Calculated properties

Bi₂Sb₂SeTe₄S, sheet by DFT (LDA) (remark: doubtful: it includes the strain energy of another functional's geometry) -> mixing enthalpy ΔH_mix with respect to Bi₂Sb₂SeTe₅ and Bi₂Sb₂SeS₅ in the same 2D structure 15.60 meV atom⁻¹